Computed values

When BaSiGe in P2₁3 is calculated with HSE06 hybrid DFT, the theoretical density is 4.983 g/cm3, the average nearest-neighbor distance is 2.791 angstrom, the unit-cell parameter a is 6.821 angstrom, the mean bond length at the Si site for 3-fold coordination is 2.496 angstrom and the mean bond length at the Ge site for 3-fold coordination is 2.496 angstrom. We ran HISS on a (001) film of IrGeSe (about 14 Å thick (on the ordered crystal's own axes)) and found that its calculated band gap is 0.0 eV.